{"compound": "C4H6N3NaO6", "space_group": "P21/c, #14", "method": "r²SCAN+rVV10", "electron density of states mass [m_e]": 7.5, "effective density of conduction states at 300 K [per cm³]": 5.1e+20, "distance to the next conduction band [eV]": 0.00, "hole mass [m_e]": 27, "hole density of states mass [m_e]": 14, "effective density of valence states at 300 K [per cm³]": 1.3e+21}
{"compound": "Sc3Zr2Ag", "space_group": "P4/mmm, #123", "method": "r2SCAN", "net magnetic moment [μB/atom]": 0.00}